PBE+U predicts that La2MnPtO6 (P21/c) has a lattice parameter a of 5.634 Å, a unit-cell edge length b of 5.863 Å, a c-axis lattice parameter of 9.804 Å and a β angle of the conventional unit cell of 124.8 °.
PBE predicts that MnZnTi2O6 (R3, rhombohedral) has a lattice parameter a of 5.141 Å, a c-axis lattice parameter of 14.18 Å, a mass per unit volume of 4.789 g cm⁻³ and an average distance from each atom to its closest neighbor of 1.927 Å.
PBE gives LuScTa2O8 (C2, monoclinic) a lattice parameter a of 6.873 Å, a unit-cell edge length b of 10.85 Å, a c-axis lattice parameter of 5.012 Å, a mass per unit volume of 8.373 g cm⁻³, an average distance from each atom to its closest neighbor of 1.959 Å and a β angle of the conventional unit cell of 131.1 °.
PBE predicts that TiAgAl2 (P4/mmm) has a lattice parameter a of 4.119 Å, a c-axis lattice parameter of 3.834 Å, a mass per unit volume of 5.354 g cm⁻³, an average distance from each atom to its closest neighbor of 2.813 Å, a distance from titanium to the closest atom in its first coordination shell of 2.813 Å and a distance from Ti to its farthest first-shell neighbor of 2.912 Å.
PBE gives Er2HoMn11C4 (Cmmm) a lattice parameter a of 5.162 Å, a unit-cell edge length b of 8.863 Å and a c-axis lattice parameter of 9.591 Å.
PBE predicts that Pt3Cu (Pmmm) (at 7.5 GPa) has a lattice parameter a of 2.740 Å, a unit-cell edge length b of 3.862 Å, a c-axis lattice parameter of 5.439 Å, a mass per unit volume of 18.72 g cm⁻³, an average distance from each atom to its closest neighbor of 2.682 Å and a distance from copper to the closest atom in its first coordination shell of 2.713 Å.
PBEsol gives InGaTe3 (P63/mmc) a lattice parameter a of 4.535 Å, a c-axis lattice parameter of 17.67 Å, a mass per unit volume of 5.987 g cm⁻³ and an average distance from each atom to its closest neighbor of 2.805 Å.
rev-vdW-DF2 predicts that ordered GeS0.25Se0.75 (Pm, monoclinic) has a lattice parameter a of 4.390 Å, a unit-cell edge length b of 3.838 Å, a c-axis lattice parameter of 10.91 Å, a mass per unit volume of 5.056 g cm⁻³, an average distance from each atom to its closest neighbor of 2.541 Å and a β angle of the conventional unit cell of 90.31 °.
PBEsol predicts that AlCu (R-3m, rhombohedral) (-2% biaxial strain in the (0001) plane) has a lattice parameter a of 2.693 Å, a c-axis lattice parameter of 12.33 Å, a mass per unit volume of 5.822 g cm⁻³, an average distance from each atom to its closest neighbor of 2.577 Å, a distance from aluminum to the closest atom in its first coordination shell of 2.577 Å and a distance from Al to its farthest first-shell neighbor of 2.693 Å. In the lab, unstrained AlCu (body-centered orthorhombic) shows a density of 5.13 g/cm³.
r²SCAN gives Ag2PdSn (P3m1, trigonal) (at 8 GPa) a lattice parameter a of 3.001 Å, a c-axis lattice parameter of 26.75 Å, a mass per unit volume of 10.52 g cm⁻³, an average distance from each atom to its closest neighbor of 2.765 Å and a mean distance between the Pd site and its first-shell neighbors of 2.848 Å.
PBE predicts that ordered Cs0.5K0.5Fe2As2 (Cmmm, orthorhombic) (-0.75% uniaxial strain along [100]) has a lattice parameter a of 5.271 Å, a unit-cell edge length b of 15.11 Å, a c-axis lattice parameter of 5.310 Å, a mass per unit volume of 5.460 g cm⁻³, an average distance from each atom to its closest neighbor of 2.582 Å and a distance from iron to the closest atom in its first coordination shell of 2.342 Å.
PBE predicts that ordered Ga1.5Al0.5O3 (Cm, monoclinic) (+0.75% uniaxial strain along [001]) has a lattice parameter a of 12.26 Å, a unit-cell edge length b of 3.040 Å, a c-axis lattice parameter of 5.882 Å, a mass per unit volume of 5.189 g cm⁻³, an average distance from each atom to its closest neighbor of 1.879 Å and a distance from oxygen to the closest atom in its first coordination shell of 1.857 Å.